Calculated properties

r2SCAN gives the Σ5 (310)[001] symmetric tilt grain boundary in fcc Cu (loaded normal to the GB at 0 K, lateral dimensions fixed, 40-site bicrystal, minimum width 3.6 Å, GB spacing 12 Å, 520 eV cutoff, strain relative to the clean bicrystal length, tension positive) (remark: not fully relaxed) a normal stress (at 16.5% strain) of 11.9 GPa, a normal stress (at 18% strain) of 11.4 GPa, a normal stress (at 21% strain) of 11.2 GPa and a normal stress (at 24% strain) of 10.5 GPa.